Simulation summary

Formula; Space group; Case; Functional; Result; expt.
CHf3Ni; Cmcm; -; r2SCAN; "shear modulus 90 GPa; Young's modulus 228 GPa"; -
Au(NO2)(NO3)4; P21/c; (110) surface; r2SCAN+rVV10; surface energy 0.2 J/m2; -
η2-AlCu; -; -; r2SCAN; energy of formation -0.2 eV/atom; formation enthalpy = -9.8 kcal/mol (298 K)
Pd5AuTe; P4/mmm; -; r2SCAN; "density 11.81 g/cm³; energy above competing phases 3 meV/atom; cohesive energy 3.94 eV/atom; states at Fermi level 0.46 per eV per atom"; -
BiCa2O6V; Cmc2_1; -; HSE06; theoretical band gap 4.1 eV; -
D03 Ta3W; -; -; r2SCAN with the RPA's correction; mean energy of a set of vacancies with the RPA's correction 3.29 eV; -
Sc2Ta3Ge4; P21/c; (011) surface; r2SCAN; surface energy 1.9 J/m2; -
La7Pd3; P6_3mc; -; r2SCAN; volume 31 Å³/atom; -
MnNiSi; Pnma; -; r2SCAN; "density 6.55 g/cm³; energy above competing phases -71 meV/atom; cohesive energy 4.70 eV/atom; states at Fermi level 0.25 per eV per atom"; -
AlMgSi; Pnma; -; PBEsol; energy of formation -0.1 eV/atom; -
Cu2HgSnTe4; I-42m; -; r2SCAN; "density 6.57 g/cm³; energy above competing phases 1 meV/atom; cohesive energy 2.76 eV/atom; states at Fermi level 0.03 per eV per atom"; density = 6.66 g/cm³ (tetragonal, directly measured density)
Nb2FeB2; P4/mbm; (310) surface; r2SCAN; work function 4.3 eV; -
La2PI2; P-3m1; -; r2SCAN+rVV10; net moment 0.0 μB/atom; -
Nb5S2Se2; C2/m; -; r2SCAN; "density 7.02 g/cm³; energy above competing phases 17 meV/atom; cohesive energy 5.69 eV/atom; states at Fermi level 0.51 per eV per atom"; -
Au3Sr2Zn5; Ibam; (211) slab; r2SCAN; surface energy 0.8 J/m2; -
Co2Nb4PdTe12; C2/m; -; r2SCAN+rVV10; energy of formation -0.4 eV/atom; -